DFT results

r²SCAN+rVV10 run on bare NiAl(110), surface Al atom (bonded to 6 Ni and 2 Al, and to Cl of the adsorbate; 0.2 Å above the adsorbate-free surface's top heavy atom; one of 2 alike) beside intact adsorbed GaCl3, coverage 1.08 per nm² (remark: at best metastable, as a reacted form is lower) finished: smallest bond length d(Al–Ni) = 2.50 Å, longest Al–Ni bond = 2.68 Å, lower end of the Al–Al bond-length range = 2.89 Å, largest bond length d(Al–Al) = 2.90 Å, Al–Cl bond length to the adsorbate = 2.36 Å